| Compound | Symmetry | Functional | Remark | Bulk/shear modulus ratio | Speed of sound (longitudinal) [km/s] | Transverse elastic wave velocity vt [km/s] | Mean sound velocity vm [km/s] | ΘD [K] | Minimum lattice contribution to the thermal conductivity [W m-1 K-1] |
|---|---|---|---|---|---|---|---|---|---|
| cubic Mn2VGa | Fm-3m, #225 | r2SCAN | metallic, and in good metals electrons carry most of the heat | 1.54 | 5.28 | 3.12 | 3.45 | 428 | 1.1 |
| HgZn(SCN)4 | I-4 | r2SCAN | - | 2.00 | 2.24 | 1.23 | 1.37 | 149 | 0.35 |
| K2CuH2F8 | P21/c | r2SCAN | - | 1.67 | 3.48 | 2.01 | 2.23 | 280 | 0.74 |
| hexagonal La2NiSi3 | P6/mmm, #191 | r2SCAN | metallic, and in good metals electrons carry most of the heat | 1.39 | 5.82 | 3.53 | 3.90 | 421 | 0.94 |
| triclinic C10H10BrClN2OS | P-1, #2 | r2SCAN+rVV10 | - | 2.87 | 3.26 | 1.59 | 1.78 | 238 | 0.72 |
| rhombohedral Ba8Au3Zn | R-3m, #166 | r2SCAN+rVV10 | metallic, and in good metals electrons carry most of the heat | 2.23 | 1.92 | 1.02 | 1.14 | 93 | 0.17 |
| monoclinic YTa6C3S6 | C2/m, #12 | r2SCAN | metallic, and in good metals electrons carry most of the heat | 1.64 | 5.03 | 2.92 | 3.24 | 377 | 0.92 |
| orthorhombic Cs3PO4 | Pnma, #62 | r2SCAN | - | 2.39 | 3.26 | 1.69 | 1.89 | 200 | 0.47 |
| tetragonal Pd9InSb2 | P4/mmm, #123 | r2SCAN | metallic, and in good metals electrons carry most of the heat | 3.02 | 4.54 | 2.18 | 2.45 | 289 | 0.78 |
| rhombohedral Y8SiSe4S3 | R-3m, #166 | r2SCAN | metallic, and in good metals electrons carry most of the heat | 1.65 | 5.43 | 3.15 | 3.49 | 365 | 0.80 |
| monoclinic Eu5Pt2 | C2/c, #15 | r2SCAN | metallic, and in good metals electrons carry most of the heat | 2.31 | 2.52 | 1.32 | 1.48 | 140 | 0.29 |
| monoclinic Sc3MgN | Cm, #8 | r2SCAN | metallic, and in good metals electrons carry most of the heat | 1.91 | 6.45 | 3.58 | 3.98 | 444 | 1.1 |
| La8NTe3S3 | R-3m | r2SCAN+rVV10 | metallic, and in good metals electrons carry most of the heat | 1.86 | 4.29 | 2.40 | 2.67 | 255 | 0.52 |
| orthorhombic PdRhTe3 | Cmc2_1, #36 | r2SCAN | metallic, and in good metals electrons carry most of the heat | 2.80 | 4.17 | 2.05 | 2.30 | 240 | 0.56 |
| monoclinic Sr3WO6 | C2/m, #12 | r2SCAN | - | 3.03 | 5.22 | 2.50 | 2.81 | 340 | 0.94 |
| tetragonal CaNi12 | I4/mmm, #139 | r2SCAN | metallic, and in good metals electrons carry most of the heat | 2.08 | 5.79 | 3.14 | 3.50 | 457 | 1.3 |
| orthorhombic YbNiGa2 | Cmcm, #63 | r2SCAN | metallic, and in good metals electrons carry most of the heat | 2.05 | 3.85 | 2.09 | 2.33 | 269 | 0.67 |
| tetragonal Ag2ZnIn | P4/mmm, #123 | r2SCAN | metallic, and in good metals electrons carry most of the heat | 4.45 | 3.39 | 1.41 | 1.59 | 182 | 0.51 |
| tetragonal La2NiZn3Ga4 | P-4m2, #115 | r2SCAN | metallic, and in good metals electrons carry most of the heat | 1.98 | 4.49 | 2.47 | 2.75 | 307 | 0.74 |
| ScHfNb | P4/nmm | r2SCAN | metallic, and in good metals electrons carry most of the heat | 2.20 | 4.26 | 2.27 | 2.53 | 270 | 0.63 |
| monoclinic Sr2LaNbO6 | P2_1/c, #14 | r2SCAN | - | 2.29 | 6.14 | 3.23 | 3.61 | 435 | 1.1 |
| rhombohedral Ba8Pd3P | R-3m, #166 | r2SCAN+rVV10 | metallic, and in good metals electrons carry most of the heat | 2.50 | 2.25 | 1.15 | 1.29 | 107 | 0.20 |
| orthorhombic ZrZnIn | Amm2, #38 | r2SCAN | metallic, and in good metals electrons carry most of the heat | 1.68 | 4.78 | 2.75 | 3.06 | 337 | 0.79 |
| PtAu2Zn4 | Cmmm | r2SCAN | metallic, and in good metals electrons carry most of the heat | 3.60 | 3.77 | 1.70 | 1.91 | 225 | 0.62 |